Q: What does r2SCAN give for Sc₄NiCu₃ (P4/mmm)?
A: The average DOS within approximately ±0.2 eV of the Fermi level is 0.690 states/eV per atom.

Q: What does MS0 give for Ta3Rh (Fm-3m)?
A: The average DOS within approximately ±0.2 eV of the Fermi level is 0.438 states/eV per atom and the average Fermi velocity is 3.852 10⁵ m/s.

Task: estimate the r2SCAN result for Ga₄PN₂Sb (Pm).
Answer: average DOS within approximately ±0.2 eV of the Fermi level 0.121 states/eV per atom

Task: estimate the WC result for ZrAgZn2 (P4/mmm).
Answer: average DOS within approximately ±0.2 eV of the Fermi level 0.732 states/eV per atom

Task: estimate the WC result for PdIn (Pm-3m) (-1.6% uniaxial strain along [110]).
Answer: average DOS within approximately ±0.2 eV of the Fermi level 0.361 states/eV per atom and average Fermi velocity 9.725 10⁵ m/s

Q: What does r2SCAN give for ZnPt2In (Pmm2) (-0.5% biaxial strain in the (010) plane)?
A: The average DOS within approximately ±0.2 eV of the Fermi level is 0.251 states/eV per atom, the average Fermi velocity is 11.39 10⁵ m/s, the energy difference ΔE with respect to the unstrained lattice is 0.612 meV/atom and the ⟨σ_∥⟩ (tension positive) is -1.228 GPa.

Task: estimate the HSE06 result for LaIrAl5 (P4/mmm).
Answer: average DOS within approximately ±0.2 eV of the Fermi level 0.202 states/eV per atom

Task: estimate the MS1 result for BaCaMg (I4mm) (+2% (110) biaxial strain).
Answer: average DOS within approximately ±0.2 eV of the Fermi level 1.112 states/eV per atom, average Fermi velocity 3.243 10⁵ m/s, energy difference ΔE with respect to the unstrained lattice 3.244 meV/atom and ⟨σ_∥⟩ (tension positive) 0.682 GPa

Task: estimate the PBEsol result for W2Ru3Al3 (Amm2).
Answer: average DOS within approximately ±0.2 eV of the Fermi level 0.439 states/eV per atom, Hill shear modulus 93.69 GPa, VRH-averaged elastic modulus E 248.4 GPa, isotropic Poisson ratio (VRH) 0.326, isotropic aggregate V_P 5.744 km/s and transverse acoustic velocity v_T in polycrystalline form 2.922 km/s

Q: What does r2SCAN give for Sc₃Si (Pm-3m)?
A: The average DOS within approximately ±0.2 eV of the Fermi level is 1.692 states/eV per atom, the average Fermi velocity is 2.274 10⁵ m/s, the intraband plasma frequency ω_p (isotropic average) is 4.157 eV and the orientation-averaged ρλ product is 8.757 10⁻¹⁶ Ω m².

Q: What does r2SCAN+SOC give for RhB (Immm)?
A: The average DOS within approximately ±0.2 eV of the Fermi level is 0.400 states/eV per atom and the average Fermi velocity is 3.825 10⁵ m/s.

Q: What does optB88-vdW give for HfZrNi₄B₄ (Cmmm) (+2.4% shear deformation between [001] and [010])?
A: The average DOS within approximately ±0.2 eV of the Fermi level is 0.551 states/eV per atom.

Task: estimate the HSE06 result for KMnSe₂ (I-4m2) (remark: doubtful: it relaxed to a cell whose proportions differ from the given one's by over 8%).
Answer: average DOS within approximately ±0.2 eV of the Fermi level 0.259 states/eV per atom, spin polarization near the Fermi level 100 % and largest atomic spin magnetic moment 4.382 μ_B

Q: What does SCAN give for SbRh3 (Pm-3m)?
A: The average DOS within approximately ±0.2 eV of the Fermi level is 0.429 states/eV per atom and the average Fermi velocity is 3.861 10⁵ m/s.

Q: What does SOGGA give for HfTiNi₆ (Cmmm)?
A: The average DOS within approximately ±0.2 eV of the Fermi level is 0.778 states/eV per atom.

Task: estimate the r2SCAN result for V₂NiSi₂ (Immm) (in the unit cell of Nb₂NiSi₂).
Answer: average DOS within approximately ±0.2 eV of the Fermi level 0.522 states/eV per atom

Task: estimate the vdW-DF-cx result for TaNbRuN₃ (Amm2).
Answer: average DOS within approximately ±0.2 eV of the Fermi level 0.358 states/eV per atom

Task: estimate the TM result for In₂SbSe (P4/mmm) (in the unit cell of In₂SbTe).
Answer: average DOS within approximately ±0.2 eV of the Fermi level 0.360 states/eV per atom and average Fermi velocity 8.982 10⁵ m/s

Q: What does r2SCAN give for Sr₂CuAl (R3m)?
A: The average DOS within approximately ±0.2 eV of the Fermi level is 0.849 states/eV per atom and the average Fermi velocity is 3.470 10⁵ m/s.

Q: What does OFR2 give for NaPVO4 (I-4) (on the lattice of NaBVO4)?
A: The average DOS within approximately ±0.2 eV of the Fermi level is 0.572 states/eV per atom, the spin polarization near the Fermi level is 100 % and the largest atomic spin magnetic moment is 2.536 μ_B.

Task: estimate the HSE06 result for Ni₂AuCd (P4/mmm).
Answer: average DOS within approximately ±0.2 eV of the Fermi level 0.358 states/eV per atom and average Fermi velocity 6.661 10⁵ m/s

Task: estimate the r2SCAN+rVV10 result for NiMgGa (Amm2).
Answer: average DOS within approximately ±0.2 eV of the Fermi level 0.447 states/eV per atom

Q: What does OFR2 give for IrCuIn₄ (P4/mmm)?
A: The average DOS within approximately ±0.2 eV of the Fermi level is 0.472 states/eV per atom.

Q: What does HSE06 give for TaPdIn (Cmcm)?
A: The average DOS within approximately ±0.2 eV of the Fermi level is 0.286 states/eV per atom.